DFT results

crystal, system, theory, remark, result
defect complex of N_O and H near the interface of amorphous Al2O3 on amorphous InGa3Zn2O8, 0.2 Å into the a-InGa3Zn2O8 from interface 1, DFT-HSE06, one site in one model; the passivant doesn't stay bonded at the defect; includes a wider rearrangement of the stack; an unsure charge correction; its depth differs with its charge; this method missed its lab check, (+6/+4) charge transition level above the VBM of amorphous InGa3Zn2O8 1.67 eV
interstitial O near the interface of amorphous HfO2 on amorphous InGa3Zn2O8, "3.4 Å into the amorphous HfO2 from interface 2, bonded to 2 Hf + 1 O at charge +2, bonded to 3 Hf at charge -2", TASK, one site in one model; one charge is only metastable; the glass itself may hold the carrier; includes a wider rearrangement of the stack; not converged with the cell's size; the same calculation in HSE06 missed its lab check, (+2/+1) charge transition level above the VBM of amorphous InGa3Zn2O8 -0.39 eV